First-principles data

Task: estimate the DFT (PBE) result for the (100) surface of ZrNiSi2 [Pmn21] (9.7 Å film).
Answer: mean distance to the nearest neighbour 2.441 Å, distance between the film's outermost nuclei 8.031 Å and shortest distance between two atoms 2.300 Å

Task: estimate the DFT (PBE) result for an ultrathin sheet of In6TeS5.
Answer: mean distance to the nearest neighbour 2.577 Å, height between the outermost atoms 5.544 Å, lattice constant a 6.888 Å, mean distance from Te to its 3 nearest neighbours 2.835 Å and mean distance from S to its 3 nearest neighbours 2.555 Å

Task: estimate the DFT (PBEsol) result for ZrB12(001) [Fm-3m] (11.1 Å film).
Answer: mean distance to the nearest neighbour 1.745 Å, distance between the film's outermost nuclei 9.726 Å and shortest distance between two atoms 1.639 Å

Q: What does DFT (PBEsol) give for the (111) surface of Li3As [Pm-3m] (11.4 Å film)?
A: The mean distance to the nearest neighbour is 2.711 Å, the distance between the film's outermost nuclei is 9.022 Å and the shortest distance between two atoms is 2.678 Å.

Q: What does DFT (PBEsol) give for CrTaO4(100) [Cmmm] (9.7 Å film)?
A: The mean distance to the nearest neighbour is 1.910 Å, the distance between the film's outermost nuclei is 8.819 Å and the shortest distance between two atoms is 1.814 Å.

Task: estimate the DFT-LDA result for a thin (110)-oriented layer of RuAl (about 12 Å thick, with Mg for the outermost Al).
Answer: mean distance to the nearest neighbour 2.544 Å, height between the outermost atoms 11.53 Å and distance from a replaced site to the nearest atom of the rest of the film 2.687 Å

Task: estimate the DFT (PBE) result for rock-salt HfC(001) (14.0 Å film).
Answer: mean distance to the nearest neighbour 2.277 Å, distance between the film's outermost nuclei 11.63 Å and shortest distance between two atoms 2.219 Å

Task: estimate the r2SCAN meta-GGA result for In3Al2As5(11-20) [R3m] (6.3 Å film).
Answer: mean distance to the nearest neighbour 2.531 Å, distance between the film's outermost nuclei 4.879 Å and shortest distance between two atoms 2.414 Å

Task: estimate the DFT (PBE) result for gamma-TiCu(001) (11.9 Å film).
Answer: mean distance to the nearest neighbour 2.598 Å, distance between the film's outermost nuclei 9.992 Å and shortest distance between two atoms 2.568 Å

Q: What does DFT (PBE) give for L12 PdPt3(111) (11.4 Å film)?
A: The mean distance to the nearest neighbour is 2.784 Å, the distance between the film's outermost nuclei is 9.284 Å and the shortest distance between two atoms is 2.778 Å.

Task: estimate the r2SCAN meta-GGA result for cubic Cs3AlF6(110) (6.5 Å film).
Answer: mean distance to the nearest neighbour 2.135 Å, distance between the film's outermost nuclei 4.911 Å and shortest distance between two atoms 1.784 Å

Task: estimate the DFT (PBE) result for ScNbSi2(010) [Pmc21] (10.4 Å film).
Answer: mean distance to the nearest neighbour 2.533 Å, distance between the film's outermost nuclei 9.412 Å and shortest distance between two atoms 2.391 Å